Computed values

orthorhombic yttrium bismuth indium oxide (YBiIn2O6) (space group Pbcm, No. 57) / r²SCAN+rVV10 / magnetization M: 0.00 Bohr magnetons per atom
cubic Hf-Au-Ga compound HfAuGa (space group F-43m, No. 216) / r²SCAN / magnetization M: 0.00 Bohr magnetons per atom